DFT results

When a free-standing (101) slab of tetragonal (P42/nmc) Hf₀.₅Zr₀.₅O₂ with 6 cation layers (indexed on a 3.6 × 3.6 × 5.2 Å cell, Hf and Zr in alternate planes, with 2 H2O taken up on each face, doped with 2 N for O and 1 O vacancy per 45 Å² cell, dopants in the second cation layer at the face with the higher vacuum level before doping) is calculated with one-shot HSE06 on r2SCAN+rVV10 orbitals and geometries (remark: not checked against measurements; includes a lasting rearrangement of the host), the solution energy with NH₃ consumed and H₂O released is 2.400 eV per N.
When a free-standing (-111) film of 6 cation layers cut from monoclinic (P21/c) ZrO2 (with 2 H2O taken up on each face, doped with 2 N for O and 1 O vacancy per 44 Å² cell, dopants in the second cation layer) is calculated with r2SCAN on r2SCAN+rVV10 geometries (remark: not checked against measurements), the solution energy with NH₃ consumed and H₂O released is 3.150 eV per N.